Crystal, Space group, Method, Remark, Hole mass (harmonic mean over directions) [m_e]
Br2 Cs5 F2 H1, #12, r2SCAN, doubtful, 6.694